Calculated properties

At the GGA-PBEsol level, K2Sb2SSe3 (#1) shows a ΔHf of -0.7 eV atom⁻¹.

According to HSE06, SrPdMnSiGe (C2) has an electronic density of states near the Fermi level (within about 0.4 eV) of 0.343 states/eV per atom, a spin polarization near EF of 15.17 % and a largest atomic spin magnetic moment of 4.227 μB.